Calculated properties

[DFT-r2SCAN] rhombohedral AgNiPt2 (No. 166): mass density = 15.62 g cm⁻³, cohesion energy = 4.81 eV per atom, DOS at EF = 0.57 per eV per atom
[DFT-r2SCAN] orthorhombic MgO8Pt2Zn3 (No. 35): mass density = 7.89 g cm⁻³, decomposition energy ΔEd (compound minus competing phases) = 22 meV per atom, cohesion energy = 4.29 eV per atom
[r2SCAN+U] hexagonal Mn5O8 (No. 186): mass density = 4.78 g cm⁻³, decomposition energy ΔEd (compound minus competing phases) = 32 meV per atom; vs expt.: Mn5O8 (phase not stated): density = 4.85 g/cm³ (293 K)
[r2SCAN+rVV10] tetragonal Li3S4Sb (No. 121): mass density = 2.62 g cm⁻³, decomposition energy ΔEd (compound minus competing phases) = -18 meV per atom, cohesion energy = 3.48 eV per atom